crystal & case & theory & remark & electric quadrupole coupling constant C_Q of the O-17 nucleus [MHz] \\
\hline
amorphous InGaZnO4 generated with a cooling rate of 3 K/ps & O atom (bonded to 2 Ga and 2 Zn; 3.33 Å from the defect) at an O vacancy holding one H (charge -1; as H on metal; the missing O was bonded to 1 In and 2 Ga; nearest metals Ga at 1.6 Å, In at 1.6 Å, Ga at 2.2 Å, In at 3.1 Å and Ga at 3.6 Å) & LAK on r2SCAN geometries & such values missed their lab check; a learned potential made the glass; metals trap two of the electrons, and in HSE06 such forms are almost never as stable as charge +1 & -1.82 \\